First-principles data

MnSO₄ (space group Cmcm, no. 63)
functional: LDA+U
largest atomic spin magnetic moment: 4.539 Bohr magnetons
measured: ordered moment 4.8 μB (orthorhombic, for Mn, 4.2 K)

YLaO₃ (space group P3m1, no. 156), (11-20) surface plane, 7.6 Å thick
functional: HSE06@PBE
electron affinity χ: 1.1 eV

ordered Ge₀.₃Si₀.₇ (space group Cm, no. 8), neutral Vac_Si (site 3 of 7), calculated in a cell of 30 atoms
functional: GGA-PBE
mean outward displacement of first-shell atoms from the defect site: -0.168 angstrom
largest displacement of a host atom: 0.235 angstrom

B2 AlRu (space group Pm-3m, no. 221), neutral Al_Ru, in the aluminum-rich limit, using a cell of 32 atoms
functional: TPSS
remark: doubtful: it includes the strain energy of another functional's geometry
E_f: -1.1 eV

Cd₄LaNaP₄ (space group P2/m, no. 10), (100) surface plane, 14.0 Å thick
functional: GGA-PBEsol
calculated E_g (direct): 0.905 eV

AlZrN₂ (space group P-3m1, no. 164), C_N, 25% C substitution
functional: GGA-PBE
cell length a: 3.082 angstrom
unit-cell parameter c: 5.374 angstrom
mean dopant-site bond length (CN = 6): 2.214 angstrom
volumetric strain based on volume per atom: 4.065 %

In₃AsSb₂ (space group Imm2, no. 44), (010) surface plane, 6.8 Å thick
functional: HSE
electron affinity χ: 4.2 eV

HgZnSe2 (space group P63mc), (10-10) surface, 7.2 Å film
functional: PET-MAD-S 1.6 (machine-learned potential)
E_surf: 0.3 J m-2

TiS, (10-10)-oriented film, t ≈ 8 Å, outermost S atoms replaced with O
functional: GGA-PBE
average nearest-neighbor distance: 2.298 angstrom
thickness excluding van der Waals radii: 6.461 angstrom
nearest-neighbor distance between a substituted site and the rest of the film: 2.159 angstrom

Si2CGe (space group P3m1), neutral Ge vacancy (site 1 of 3), 36-atom cell
functional: GGA-PBE
mean outward displacement of first-shell atoms from the defect site: -0.399 angstrom
largest displacement of a host atom: 0.472 angstrom

Cu, (111) surface plane, 16.5 Å thick
functional: PBEsol+D3(BJ)
DOS near E_F (about ±0.2 eV): 0.309 states/eV per atom

Sn₃N₄ (space group P31c, no. 159), C_N (site 2 of 4), site fraction 1/16
functional: PBE0
calculated largest spacing between adjacent energy levels near the Fermi level: 2.159 eV
measured: undoped Sn3N4 (γ, spinel, Fd-3m): band gap 1.55 eV

rock-salt BiLu, (001) surface plane, 9.2 Å thick
functional: r²SCAN
DOS near E_F (about ±0.2 eV): 0.095 states/eV per atom

SnHfS3 (space group Pnma), (010) surface, 3.7 Å film
functional: GGA-PBEsol
electron affinity χ: 4.3 eV

L10 ZnNi, (110) surface plane, 9.6 Å thick
functional: GGA-PBE
DOS near E_F (about ±0.2 eV): 0.406 states/eV per atom

Sn₂TiSe₆ (space group P-3m1, no. 164), As_Se (site 3 of 3), site fraction 1/24
functional: LDA
remark: doubtful: the moment doesn't fit the electron count, so bands are partly filled on this k-mesh
net spin magnetic moment per cell: 0.652 Bohr magnetons
largest atomic spin magnetic moment: 0.244 Bohr magnetons

Sr2TiSnO6 (space group Fm-3m)
functional: GGA-PBE
ΔH_f: -2.7 eV/atom

KNaSe (space group F-43m)
functional: LDA
polycrystalline shear modulus in the Voigt-Reuss-Hill approximation: 8.42 GPa
Young's modulus (Voigt–Reuss–Hill average): 22.60 GPa
mixing energy relative to K₂Se and Na₂Se in the Fm-3m structure: 46.07 meV per atom

AlInPAs (space group R3m, no. 160), (11-20) surface plane, 6.2 Å thick
functional: HSE06@PBE
electron affinity χ: 4.5 eV

MoRu4 (space group P-6m2)
functional: revPBE
DOS near E_F (about ±0.4 eV): 0.916 states/eV per atom

ScTaGe4 (space group F222), (110) surface, 6.7 Å film
functional: LDA
calculated energy band gap: 0.0 eV

MgSiO₃ ilmenite, (0001) surface plane, 4.6 Å thick
functional: SevenNet-l3i5 (machine-learned potential)
E_surf: 1.0 J m-2

NbTaLiNaO₆ (space group R3, no. 146), neutral Vac_Li, pure-element reservoirs, 40-atom supercell
functional: GGA-PBE
remark: doubtful: it includes the strain energy of another functional's geometry
E_f: 5.5 eV

MoTe2 (space group P21/m), Sb substituting for Te (site 3 of 4), 1 in 16
functional: PBE+rVV10L
DOS near E_F (about ±0.4 eV): 0.364 states/eV per atom